At the HSE06+BSE level, NbYO<sub>4</sub> (space group I4<sub>1</sub>/amd, no. 141) shows a binding energy E<sub>b</sub> of the lowest-energy direct exciton of 1.025 eV, a first bright exciton energy E<sub>X</sub> of 4.846 eV and a refractive index at λ = 589 nm from the Bethe–Salpeter equation of 2.000.
At the G0W0+BSE level, ordered K<sub>0.75</sub>Rb<sub>0.25</sub>Cl (space group Cmmm, no. 65) shows a binding energy E<sub>b</sub> of the lowest-energy direct exciton of 1.140 eV, a first bright exciton energy E<sub>X</sub> of 7.288 eV and a refractive index at λ = 589 nm from the Bethe–Salpeter equation of 1.574.
At the HSE06+BSE level, Sr<sub>2</sub>P<sub>2</sub>O<sub>7</sub> (space group C2/m, no. 12) ([001]–[010] shear strain: +3.38%) shows a binding energy E<sub>b</sub> of the lowest-energy direct exciton of 0.965 eV, a first bright exciton energy E<sub>X</sub> of 6.021 eV and a refractive index at λ = 589 nm from the Bethe–Salpeter equation of 1.701.
According to HSE06+BSE, MoTa<sub>2</sub>O<sub>8</sub> (space group Cmm2, no. 35) (at the lattice parameters of V<sub>2</sub>MoO<sub>8</sub>) has a binding energy E<sub>b</sub> of the lowest-energy direct exciton of 0.620 eV.
At the HSE06+BSE level, YKFr<sub>2</sub>I<sub>6</sub> (space group Fm-3m, no. 225) shows a binding energy E<sub>b</sub> of the lowest-energy direct exciton of 1.361 eV, a first bright exciton energy E<sub>X</sub> of 3.383 eV and a refractive index at λ = 589 nm from the Bethe–Salpeter equation of 2.035.
At the HSE06+BSE level, LuRb<sub>3</sub>Cl<sub>6</sub> (space group R-3, no. 148) (remark: doubtful) shows a binding energy E<sub>b</sub> of the lowest-energy direct exciton of 1.957 eV, a first bright exciton energy E<sub>X</sub> of 4.655 eV and a refractive index at λ = 589 nm from the Bethe–Salpeter equation of 1.735.
At the HSE06+BSE level, orthorhombic tridymite (SiO2) (space group C2221) (+1% biaxial strain in the (100) plane) shows a binding energy E<sub>b</sub> of the lowest-energy direct exciton of 1.381 eV and a refractive index at λ = 589 nm from the Bethe–Salpeter equation of 1.531. Experimentally, unstrained SiO2 (amorphous, fused silica glass) has a refractive index of 1.458 (at 589 nm). Experimentally, unstrained SiO2 (α-quartz, P3121) has an exciton binding energy of 0.6 eV (single crystal, approximate, absorption edge minus first exciton peak).
At the HSE06+BSE level, β-ZrBaF<sub>6</sub> shows a binding energy E<sub>b</sub> of the lowest-energy direct exciton of 2.405 eV, a first bright exciton energy E<sub>X</sub> of 6.778 eV and a refractive index at λ = 589 nm from the Bethe–Salpeter equation of 1.636.
At the HSE06+BSE level, AlGaRb<sub>2</sub>O<sub>4</sub> (space group I-4, no. 82) shows a binding energy E<sub>b</sub> of the lowest-energy direct exciton of 0.638 eV and a refractive index at λ = 589 nm from the Bethe–Salpeter equation of 1.792.
According to HSE06+BSE, K<sub>2</sub>HOCl (space group P2<sub>1</sub>/m, no. 11) (uniaxial ε_[001] = +2%, ε<sub>⊥</sub> = 0) has a binding energy E<sub>b</sub> of the lowest-energy direct exciton of 1.333 eV, a first bright exciton energy E<sub>X</sub> of 4.104 eV and a refractive index at λ = 589 nm from the Bethe–Salpeter equation of 1.679.
At the HSE06+BSE level, MgK<sub>2</sub>H<sub>3</sub>F (space group Immm, no. 71) (under biaxial strain of +2% in the (001) plane, other dimensions fixed) shows a binding energy E<sub>b</sub> of the lowest-energy direct exciton of 0.879 eV, a first bright exciton energy E<sub>X</sub> of 4.056 eV and a refractive index at λ = 589 nm from the Bethe–Salpeter equation of 1.878.
At the HSE06+BSE level, nitratine (NaNO3) (space group R-3c) shows a binding energy E<sub>b</sub> of the lowest-energy direct exciton of 5.065 eV.
According to HSE06+BSE, La2O3 (space group C2/m) (remark: doubtful) has a binding energy E<sub>b</sub> of the lowest-energy direct exciton of 0.547 eV and a refractive index at λ = 589 nm from the Bethe–Salpeter equation of 2.177. Measurements on La2O3 (phase not stated) find a refractive index of 1.88 (at 525 nm, approximate, for 500-550 nm).
At the G0W0+BSE level, fluorite CdF2 (space group Fm-3m) (-1.5% uniaxial strain along [111]) shows a binding energy E<sub>b</sub> of the lowest-energy direct exciton of 0.703 eV and a refractive index at λ = 589 nm from the Bethe–Salpeter equation of 1.627. As measured, unstrained CdF2 (C1 (fluorite), Fm-3m) has a refractive index of 1.56 (at 589 nm).
At the HSE06+BSE level, Ta<sub>2</sub>PbO<sub>6</sub> (space group C2/m, no. 12) shows a binding energy E<sub>b</sub> of the lowest-energy direct exciton of 0.571 eV, a first bright exciton energy E<sub>X</sub> of 4.105 eV and a refractive index at λ = 589 nm from the Bethe–Salpeter equation of 2.213.
According to HSE06+BSE, P<sub>2</sub>O<sub>3</sub> (space group Fdd2, no. 43) has a binding energy E<sub>b</sub> of the lowest-energy direct exciton of 1.363 eV, a first bright exciton energy E<sub>X</sub> of 4.053 eV and a refractive index at λ = 589 nm from the Bethe–Salpeter equation of 1.886.